Computed values

With r2SCAN, we obtain for the (010) surface of cobalt phosphosulfide (CoPS) (Pmn2_1) (film thickness 13.1 Å) an average nearest-neighbor distance of 2.161 Å, a slab thickness between the outermost nuclei of 12.83 Å and a minimum atomic pair distance r_min of 2.096 Å. Calculations on AuFePd3 (C2/c) with EAM (force field) yield a G_VRH of 48.53 GPa, an isotropic Young's modulus in the Voigt–Reuss–Hill (VRH) scheme of 134.0 GPa, a Poisson's ratio (Hill) of 0.381, an isotropic aggregate VP of 4.393 km/s, an isotropic aggregate VS of 1.927 km/s and a Debye temperature (elastic) of 265.4 K. Calculations on As4Ga2In3Sb (Cm) with r2SCAN yield an E_form of -0.4 eV atom⁻¹. With LDA, we obtain for CuH6IrK2 (P-3m1) an electron band mass of 0.71 mₑ. Calculations on the (101) surface of Cu4Ni2Sc (I4/mmm) (film thickness 3.7 Å) with r2SCAN yield a N(E) within ~0.2 eV of EF of 0.555 states/eV per atom. Calculations on the neutral Si vacancy (VSi) (site 4 of 4) in GeSi2 (Amm2) (36-atom cell, Ge-rich growth conditions) with r2SCAN yield a formation energy of 3.4 eV. With OFR2, we obtain for an In-for-Sn substitution (InSn) in Pb3SnZr5 (P6_3/mcm) (1 out of 4) a N(E) within ~0.4 eV of EF of 0.630 states/eV per atom. With SG4, we obtain for a (110) film of TiTaMoIr (about 9 Å thick) a N(E) within ~0.2 eV of EF of 0.714 states/eV per atom.